{"formula": "Ti₂SnSiO₈", "sg": "Pmmm, #47", "xc": "PBEsol", "calculated bandgap energy [eV]": 1.3}